Computed values

At the DFT-HSE06 level, a neutral Ca interstitial in Ca3Pd2In3Ge (P31m) (27-atom cell, from the pure elements) (remark: doubtful: it includes the strain energy of another functional's geometry) shows an E$_{form}$ of 3.24 eV. At the PET-OMAD-S (machine-learned potential) level, a neutral nitrogen-site vacancy ($\mathrm{V_{N}}$) (5-fold site) in Zr$_5$N$_5$O$_2$ (C2/m) (36-atom simulation cell, with respect to the elemental phases) shows an E$_{form}$ of 3.68 eV. At the DFT-r2SCAN level, a neutral interstitial hydrogen atom ($\mathrm{H_{i}}$) in TlSe-type KInS$_2$ (I4/mcm) (32-atom simulation cell, with respect to the elemental phases) shows an E$_{form}$ of 2.30 eV. According to r²SCAN+SOC, a neutral Ag-on-Sn antisite in Ag4SnSe5 (I4/m) (40-atom cell, from the pure elements) (remark: doubtful: it includes the strain energy of another functional's geometry) has an E$_{form}$ of 1.25 eV.